At the PBEsol level, the (11-20) facet of CrMoTa2N4 (P-6m2) (4.2 Å thin film) shows a surface energy of 2.72 J/m2.
According to r²SCAN+rVV10+SOC, the (100) surface of Cs3Rb2I5 (C2/m) (7.6 Å film) (remark: doubtful: it includes the strain energy of another functional's geometry) has a surface energy of 0.29 J/m2.